Calculated properties

When diffusion of the O vacancy along the Σ13 (510)[001] symmetric tilt grain boundary in rock-salt MgO (charge 0) is calculated with r2SCAN (remark: not checked against measurements; not relaxed in its magnetic state), the segregation energy from the same defect in bulk MgO (negative if bound) is -0.75 eV.
When Bi on Si's site in α-quartz SiO2 [P3221] (net spin 0 μB at charge +1 and 1 μB at charge 0) is calculated with HSE06 (remark: such values missed their lab check), the relaxation energy (charge +1, from the geometry of charge 0) is 1.35 eV, the Huang Rhys factor (charge +1, from the geometry of charge 0) is 57, the effective phonon energy (charge +1, along the +1/0 configuration coordinate) is 19 meV, the relaxation energy (charge 0, from the geometry of charge +1) is 1.24 eV, the Huang Rhys factor (charge 0, from the geometry of charge +1) is 46 and the effective phonon energy (charge 0, along the +1/0 configuration coordinate) is 21 meV.
We ran ωB97M-V/SMD//B3LYP-D4 on hydrolytic cleavage of the silicon–oxygen bond of the SiO2 model compound SiF3-OSi(OH)3 by H2O in an aqueous medium (3 further explicit waters, in pure water, associative path) (remark: this method missed its lab check) and found that its electronic energy of the reactant complex relative to the separated reactants is -46.3 kJ/mol, its electronic energy of the first transition state relative to the separated reactants (Si-O forms) is -45.5 kJ/mol, its electronic energy of the first intermediate relative to the separated reactants (adduct) is -58.6 kJ/mol, its electronic energy of the second transition state relative to the separated reactants (H transfer) is -48.8 kJ/mol, its electronic energy of the second intermediate relative to the separated reactants (adduct) is -61.5 kJ/mol and its electronic energy of the third transition state relative to the separated reactants (H transfer) is -32.7 kJ/mol.
When gaseous Ni(CO)3(thf) (name: tricarbonyl(tetrahydrofuran)nickel) is calculated with PBE0-D3(BJ)//ωB97X-D3(BJ) (remark: not checked against measurements; the double hybrid and the other functionals disagree), the vertical ionization energy is 7.41 eV and the adiabatic ionization energy is 6.74 eV.